DFT results

monoclinic NaLiTaNbO6 in C2 | MACE-MPA-0 (machine-learned potential) (remark: doubtful: the cell and its end members may not have kept one structure) | enthalpy of mixing ΔH_mix from the C2 end members Li2TaNbO6 and Na2TaNbO6: -2.689 meV per atom